Computed values

| formula | system | functional | ΔE vs. the undeformed cell [meV per atom] | average in-plane normal stress (+ tensile, − compressive) [GPa] |
|---|---|---|---|---|
| alpha-Bi$_{2}$SeO$_{5}$ | (100)-plane biaxial strain: +0.8% | rVV10 | 0.696 | 0.836 |